Simulation summary

1. an extra Cl atom in amorphous Ta50N32O18, in one cell, at the most stable site, with nearby atoms Ta 2.45, Ta 2.47, Ta 2.60, O 2.68, O 2.70, O 2.79, O 2.80 Å away: r2SCAN (remark: a most stable site has a host atom moved to another place, and a lower one may have been missed; a learned potential made the glass) vibrational frequency of Cl in the fixed host (lowest of three modes) 227 cm⁻¹, vibrational frequency of Cl in the fixed host (middle of three modes) 304 cm⁻¹, vibrational frequency of Cl in the fixed host (highest of three modes) 318 cm⁻¹
2. bare θ-TaN(0001), ending in Ta, surface Ta atom (bonded to H and 3 N; level with the adsorbate-free surface's top heavy atom) beside reacted acetic acid (split into C2H3O (on Ta), O (on Ta) and H (on Ta)), coverage 1.12 per nm²: PBEsol ΔSCF on r2SCAN+rVV10 geometries (remark: its lab check passed, but had no case like this; the surface is metastable, as it has a lower form; other products may be lower) core-level Ta 4f7/2 binding-energy shift (relative to the substrate's own line) -0.64 eV
3. clean β-Si3N4(0001) surface, C atom (in C4H10AlO; bonded to 3 H and C; one of 2 alike) of the adsorbed product of the step AlMe2(OiPr) → AlMe(OiPr)* + Me*, coverage 0.67 per nm²: r2SCAN ΔSCF on r2SCAN+rVV10 geometries (remark: its lab check passed, but had no case like this; the surface is metastable, as it has a lower form; the product may have lower forms) core-level C 1s binding energy (from the vacuum level of the adsorbate-free surface, calibrated to one measured line) 290.62 eV
4. bixbyite lanthana, C dopant on a La site, on the 24d site with 6 O neighbours at a mean 2.45 Å, with the pure elements as reservoirs: r2SCAN with HSE06 band edges (remark: a lower state may be missing; not checked against measurements) formation energy with Fermi level in mid gap 7.43 eV, most stable charge with Fermi level in mid gap 1 e
5. bilayer of GaSe-type GaInS2 (S-Ga-In-S from the bottom) on SnS2 midway between AbC AbbA and AbC BccB stacking, sites lettered from the bottom, anions in capitals, strained to a common lattice: rev-vdW-DF2 in Quantum ESPRESSO on VASP's geometries (remark: not checked against measurements) energy relative to AbC AbbA stacking 19.26 meV per unit cell
6. amorphous In-Zn-O with In:Zn = 1:2, O atom (of a hydroxyl; neighbours Zn at 2.02 Å (which has 4 O), In at 2.15 Å (6 O), In at 2.26 Å (6 O); H at 1.003 Å; 1.0 Å from the defect) at interstitial H (charge +1; as a hydroxyl; nearest metals Zn at 2.2 Å, Zn at 2.5 Å, In at 2.6 Å, In at 2.6 Å and In at 2.8 Å), 1 eV broadening, energy scale calibrated to ZnO's measured peak: r2SCAN with half a core hole (remark: not checked against measurements; a learned potential made the glass) peak cross-section of the O K-edge absorption (1st of 2 peaks) 0.64 Mb, peak cross-section of the O K-edge absorption (2nd of 2 peaks) 1.43 Mb
7. amorphous In-Ga-O with In:Ga = 2:1, In atom (bonded to 5 O at 2.04 to 2.23 Å), defect-free, quenched sample 6: r2SCAN with semicore states (remark: such values missed their lab check, which had only other elements; a learned potential made the glass) quadrupole coupling C_Q of ¹¹⁵In 222 MHz
8. amorphous In-Zn-O with In:Zn = 1:3, O atom (bonded to 4 Zn; 3.00 Å from the defect) at interstitial H (charge +1; as a hydroxyl; nearest metals Zn at 2.2 Å, Zn at 2.3 Å, Zn at 2.5 Å, Zn at 2.7 Å and Zn at 2.7 Å): LAK on r2SCAN geometries (remark: such values missed their lab check; a learned potential made the glass) quadrupole coupling C_Q of ¹⁷O -1.21 MHz